DFT results

* 4H-SiC (space group P63mc), (N_C–V_Si) defect complex, hk pair with h on the C sublattice and k on the Si sublattice, net magnetic moment 2 μB when the charge is -1 and 1 μB when it is -2: DD-r²SCAN + one-dimensional multiphonon theory with HSE06 coupling (remark: from an extrapolated curve; such values missed their lab check badly, and real capture can be far faster) direct multiphonon capture cross-section at 300 K (electron capture at charge -1) 3.3e-21 cm²